DFT results

Y₈GeAs₄S₃ (space group R-3m), V(S)[0], 32-atom supercell, referenced to the pure elements | PBEsol | formation energy: 4.74 eV
MgHgTe2 (space group Pmn21), (100) surface, 11.5 Å film | HISS+SOC | CBM depth below vacuum: 3.71 eV
Cs₄OBr₂ (space group I4/mmm) | r2SCAN (remark: doubtful) | harmonic average of the effective mass of holes over crystal directions: 1.026 mₑ
MnRh5In4 (space group P4/mmm), (110) surface, 8.9 Å film | r2SCAN | average DOS within approximately ±0.2 eV of the Fermi level: 0.561 states/eV per atom | electron spin polarization in an energy window around EF: -2.92 % | maximum spin magnetic moment on a single atom: 4.209 Bohr magnetons
Ca₂Rh₃NiGa₄ (space group P-4m2), V(Ga)[0] (site 2 of 3), calculated in a cell of 30 atoms | HSE06 | average DOS within approximately ±0.4 eV of the Fermi level: 0.298 states/eV per atom
HfTaSi, (100)-oriented film, film thickness ~11 Å, plane indexed on the ordered lattice, Zr replacing the outermost Ta atoms | PBEsol | average nearest-neighbor distance: 2.683 Å | geometric thickness (center to center of the outermost atoms): 10.06 Å | distance from a substituent to the closest unsubstituted atom of the slab: 2.759 Å
Sr₃IrN₃ (space group P6₃/m), (0001) facet, d_slab = 10.5 Å | HSE06 | vacuum work function: 2.86 eV
Pd₂AuSn₄ (space group C2/m), (110) facet, d_slab = 7.5 Å | PBEsol | vacuum work function: 4.32 eV
CaScCuSe₃ (space group Cmcm), Ni(Cu), 1-in-6 replacement | r2SCAN | a-axis length: 3.880 Å | b-axis length: 13.09 Å | length of lattice vector c: 10.16 Å | ⟨dNN⟩ (dopant site, 4-fold coordination): 2.391 Å | relative change in volume per atom: -0.222 %
MgIr₃ (space group I4/mmm), V(Ir)[0] (site 1 of 2), calculated in a cell of 32 atoms | r2SCAN+SOC | average DOS within approximately ±0.4 eV of the Fermi level: 0.745 states/eV per atom
FeMoO4Cl (space group P4/nmm) | optB88-vdW (remark: not the ground state) | maximum spin magnetic moment on a single atom: 3.864 Bohr magnetons
CaMg₈Rh₄ (space group I4/mmm) | r2SCAN | formation energy from the elements: -0.36 eV per atom
Sc₅P₄Se (space group I4/m) | PBEsol | volume per atom: 18.4 A^3/atom
SrWO₄ (space group C2/c), Ag(Sr), 1-in-4 replacement | TPSSh | calculated largest Eg near the Fermi energy: 3.697 eV | calculated occupied-unoccupied gap: 1.026 eV | net spin magnetic moment per cell: 1 Bohr magnetons | maximum spin magnetic moment on a single atom: 0.456 Bohr magnetons
InGaBP₃ (space group Cm) | PET-OMAD-S+D3(BJ) (machine-learned potential) | Debye temperature (elastic): 427.9 K
ZrTaCo3Ni (space group R3m) | PET-OMat-S (machine-learned potential) | formation energy from the elements: -0.27 eV per atom
BaSrMg₂Bi₄ (space group I4mm) | r2SCAN | formation energy from the elements: -0.76 eV per atom
ScZrZn₂ (space group Fm-3m) | HSE12s+SOC | average DOS within approximately ±0.2 eV of the Fermi level: 0.654 states/eV per atom | ⟨vF⟩: 3.308 10⁵ m/s
Sc₂AuAl₃ (space group R-3m), Au(Sc)[0], 24-atom supercell, referenced to the pure elements | r2SCAN | formation energy: 1.29 eV
Ruddlesden-Popper Ba₂ZrO₄ (space group I4/mmm), (100) facet, d_slab = 6.3 Å | HSE06 | calculated band gap: 3.31 eV
Ga5Al3As4Sb4 (space group Cm), neutral Al vacancy (site 3 of 3), 32-atom cell | r2SCAN | mean outward NN displacement Δr around the defect: -0.156 Å | largest host-atom relaxation distance: 0.334 Å
α-AgGaO2 (space group R-3m), Te substituting for Ga, 1 in 13 | r2SCAN | a-axis length: 3.015 Å | length of lattice vector c: 18.86 Å | ⟨dNN⟩ (dopant site, 6-fold coordination): 2.159 Å | relative change in volume per atom: 3.344 %
Hg4Mg8Te7SSe4 (space group P3m1) | HSE06 | calculated band gap: 1.18 eV
NiBi (space group Cmcm), (100) facet, d_slab = 9.2 Å | HSE03+SOC (remark: doubtful: it includes the strain energy of another functional's geometry) | surface energy γ: 0.65 J m-2